Calculated properties

r2SCAN+rVV10 gives Cs3K3GeI8 (space group R-3m) a mean Bader basin volume (Cs) of 40.8 Å³, a mean Bader basin volume (K) of 23.3 Å³, a mean Bader basin volume (Ge) of 20.3 Å³ and a mean Bader basin volume (I) of 57.2 Å³.